Simulation summary

HLE17 gives Y4HfRh5 [P4/mmm] (+1.5% uniaxial strain along [001]) a D(E) averaged from about 0.2 eV below to about 0.2 eV above EF of 0.506 states/eV per atom. vdW-DF3-opt2 predicts that C5 Hf1 Nb4 [R-3m] has a D(E) averaged from about 0.2 eV below to about 0.2 eV above EF of 0.287 states/eV per atom. r2SCAN gives A15 Ti3Ir (under uniaxial strain of +2.25% in the [110] direction) (remark: doubtful: the cells may differ in a second way, such as a distortion that only some of them made, so their differences needn't come from the stated change) a D(E) averaged from about 0.2 eV below to about 0.2 eV above EF of 1.110 states/eV per atom. rSCAN predicts that As3 Cs1 Mg2 Pb2 [Pmmm] has a D(E) averaged from about 0.2 eV below to about 0.2 eV above EF of 0.107 states/eV per atom. r2SCAN+SOC predicts that Hf2InTe4 [P2/m] has a D(E) averaged from about 0.2 eV below to about 0.2 eV above EF of 0.408 states/eV per atom. vdW-DF3-opt1 gives Ag1 F6 Pt1 [R-3] (P = 4 GPa) (remark: doubtful: a missing or small moment may come from starting with too little spin, or none) a D(E) averaged from about 0.2 eV below to about 0.2 eV above EF of 0.918 states/eV per atom. PBEsol gives orthorhombic RuB2 a D(E) averaged from about 0.2 eV below to about 0.2 eV above EF of 0.218 states/eV per atom. vdW-DF2 gives Ge1 Ir1 [Pnma] a D(E) averaged from about 0.2 eV below to about 0.2 eV above EF of 0.490 states/eV per atom. WC predicts that Ca1 Cu2 Ge2 Sc1 [P-3m1] has a D(E) averaged from about 0.2 eV below to about 0.2 eV above EF of 0.425 states/eV per atom. PBEsol gives Mo5RhPt2 [P3m1] (on the lattice of Ru5RhPt2) a D(E) averaged from about 0.2 eV below to about 0.2 eV above EF of 0.884 states/eV per atom. vdW-DF2 gives Pt1 Sn1 Te4 [C2/m] a D(E) averaged from about 0.2 eV below to about 0.2 eV above EF of 0.365 states/eV per atom. LAK gives Cd1 Ni6 Ta1 [P4/mmm] ((001) in-plane biaxial strain of -2%) a D(E) averaged from about 0.2 eV below to about 0.2 eV above EF of 0.874 states/eV per atom, a strain energy per atom of 6.618 meV/atom and a half-trace of the in-plane stress tensor (compression negative) of -4.176 GPa. LDA (VWN) gives Hg1 Ni2 Ta1 [P4/mmm] a D(E) averaged from about 0.2 eV below to about 0.2 eV above EF of 0.478 states/eV per atom and a mean Fermi velocity ⟨vF⟩ of 3.913 10⁵ m/s. M06-SX predicts that Al4 Hf1 Ir5 [P4/mmm] has a D(E) averaged from about 0.2 eV below to about 0.2 eV above EF of 0.107 states/eV per atom. HSE06 gives Sc3Rh2Pt [P4/mmm] (-2% biaxial strain in the (001) plane) (remark: doubtful: the k-mesh, or the interpolation on it, may be too coarse) a D(E) averaged from about 0.2 eV below to about 0.2 eV above EF of 0.375 states/eV per atom, a strain energy per atom of 13.09 meV/atom and a half-trace of the in-plane stress tensor (compression negative) of -6.127 GPa. HSE06 gives Ti2Sb [P63/mmc] a D(E) averaged from about 0.2 eV below to about 0.2 eV above EF of 0.865 states/eV per atom, a polycrystalline shear modulus in the Voigt-Reuss-Hill approximation of 35.77 GPa, a modulus of elasticity (Hill average) of 98.19 GPa, a C11 of 179.8 GPa, a C12 of 136.0 GPa and a C13 of 56.56 GPa. HSE06 predicts that Cd1 Ir1 Rh6 [P4/mmm] (at the lattice parameters of IrRh6Zn) (remark: doubtful: the average over energy may be far from the value at the Fermi level itself, and can even change the other way) has a D(E) averaged from about 0.2 eV below to about 0.2 eV above EF of 0.597 states/eV per atom. BLYP gives Ag1 Al2 S4 [P-42m] ((001) in-plane biaxial strain of +1.5%) a D(E) averaged from about 0.2 eV below to about 0.2 eV above EF of 0.769 states/eV per atom, a strain energy per atom of 2.429 meV/atom and a half-trace of the in-plane stress tensor (compression negative) of 1.076 GPa. r2SCAN+D3(BJ) predicts that Ni2 Te6 V1 [C2/m] (P = 6 GPa) has a D(E) averaged from about 0.2 eV below to about 0.2 eV above EF of 0.439 states/eV per atom, a spin polarization near the Fermi level of 23.63 % and a maximum spin magnetic moment on a single atom of 1.894 μB. r2SCAN gives anti-CdI2-type Ti2O [P-3m1] (shear strain of +6.75% between the [0001] and [1-100] directions) a D(E) averaged from about 0.2 eV below to about 0.2 eV above EF of 0.342 states/eV per atom, a mean Fermi velocity ⟨vF⟩ of 4.110 10⁵ m/s, a strain energy per atom of 19.35 meV/atom and a shear stress σs of 7.186 GPa. MS-B86bl gives Au2 Mo3 [I4/mmm] (at the lattice parameters of Nb3Au2) a D(E) averaged from about 0.2 eV below to about 0.2 eV above EF of 0.687 states/eV per atom. SCAN gives ZrNbF6 [Fm-3m] (on the lattice of TiNbF6) (remark: doubtful: a missing or small moment may come from starting with too little spin, or none) a D(E) averaged from about 0.2 eV below to about 0.2 eV above EF of 0.950 states/eV per atom. PBEsol gives C2 In4 Se1 Sn1 [P-6m2] a D(E) averaged from about 0.2 eV below to about 0.2 eV above EF of 0.260 states/eV per atom. rev-vdW-DF2 predicts that Cu1 Ga1 S1 Te1 [R3m] has a D(E) averaged from about 0.2 eV below to about 0.2 eV above EF of 0.229 states/eV per atom and a mean Fermi velocity ⟨vF⟩ of 3.052 10⁵ m/s.